Computed values

crystal, space group, system, functional, result
Ag2Ga2Se3S, "C2, no. 5", O interstitial, "the study of a defect (r²SCAN, against HSE06's band edges)", defect formation energy at mid-gap under the most favorable growth conditions 1.71 eV; energy to form the interstitial from its elemental reservoir at a mid-gap Fermi level -0.50 eV
Er4Zr3O12, "P-1, no. 2", O-on-Zr antisite defect, "the study of a defect (r²SCAN, against HSE06's band edges)", defect formation energy at mid-gap under the most favorable growth conditions 4.23 eV
Ga2SiS, "I-42d, no. 122", Zn substituting for Ga, "the study of a defect (r²SCAN, against HSE06's band edges)", defect formation energy at mid-gap under the most favorable growth conditions 0.73 eV
PbCN2, "Pnma, no. 62", B substituting for C, "the study of a defect (r²SCAN+rVV10, against HSE06's band edges)", defect formation energy at mid-gap under the most favorable growth conditions 2.22 eV
In6MoO12, "R-3, no. 148", Pt substituting for In, "the study of a defect (r²SCAN, against HSE06's band edges)", defect formation energy at mid-gap under the most favorable growth conditions 0.73 eV
zinc-blende MgTe, -, Sb substituting for Te, "the study of a defect (r²SCAN+rVV10, against HSE06's band edges)", defect formation energy at mid-gap under the most favorable growth conditions 0.86 eV
orthorhombic CaZrO3, Pnma, interstitial P, "the study of a defect (r²SCAN, against HSE06's band edges)", defect formation energy at mid-gap under the most favorable growth conditions 1.53 eV; energy to form the interstitial from its elemental reservoir at a mid-gap Fermi level 1.42 eV
B4C, Cm, Re on C's site, "the study of a defect (r²SCAN, against HSE06's band edges)", defect formation energy at mid-gap under the most favorable growth conditions 7.23 eV
tetragonal BaTiO3, P4mm, Ga on Ti's site, "the study of a defect (r²SCAN, against HSE06's band edges, with one trapped carrier's self-interaction removed)", defect formation energy at mid-gap under the most favorable growth conditions 0.12 eV; defect formation energy at mid-gap on the lowest-energy site under the most favorable growth conditions 0.12 eV
ZrTiO4, P21212, interstitial Zn, "the study of a defect (r²SCAN, against HSE06's band edges, with one trapped carrier's self-interaction removed)", defect formation energy at mid-gap under the most favorable growth conditions -1.25 eV; energy to form the interstitial from its elemental reservoir at a mid-gap Fermi level -1.25 eV
Li2TaNbO6, "R3, no. 146", Na interstitial, "the study of a defect (r²SCAN, against HSE06's band edges, with one trapped carrier's self-interaction removed)", defect formation energy at mid-gap under the most favorable growth conditions 0.62 eV; energy to form the interstitial from its elemental reservoir at a mid-gap Fermi level -0.89 eV
orthorhombic SnWO4, -, Co interstitial, "the study of a defect (r²SCAN, against HSE06's band edges)", defect formation energy at mid-gap under the most favorable growth conditions 0.61 eV; energy to form the interstitial from its elemental reservoir at a mid-gap Fermi level 0.61 eV
Mg3CdTe4, "P-43m, no. 215", N interstitial, "the study of a defect (r²SCAN+rVV10, against HSE06's band edges)", defect formation energy at mid-gap under the most favorable growth conditions 3.77 eV; energy to form the interstitial from its elemental reservoir at a mid-gap Fermi level 2.74 eV
SrSbSe2F, "P4/nmm, no. 129", Co interstitial, "the study of a defect (r²SCAN+rVV10, against HSE06's band edges)", defect formation energy at mid-gap under the most favorable growth conditions 0.18 eV; energy to form the interstitial from its elemental reservoir at a mid-gap Fermi level -0.23 eV
thoreaulite (SnTa2O6), -, Fe interstitial, "the study of a defect (r²SCAN, against HSE06's band edges)", defect formation energy at mid-gap under the most favorable growth conditions 1.59 eV; energy to form the interstitial from its elemental reservoir at a mid-gap Fermi level 1.59 eV
2H-SiC, -, Pd interstitial, "the study of a defect (r²SCAN, against HSE06's band edges)", defect formation energy at mid-gap under the most favorable growth conditions 8.74 eV; energy to form the interstitial from its elemental reservoir at a mid-gap Fermi level 8.02 eV